Crystal, Space group, Functional, Remark, ΔH_mix relative to TiC (Fm3̄m) and VC (Fm3̄m) [meV per atom]
TiV₃C₄, Pm3̄m, HSE06 hybrid DFT, doubtful: it includes the strain energy of another functional's geometry, 16.77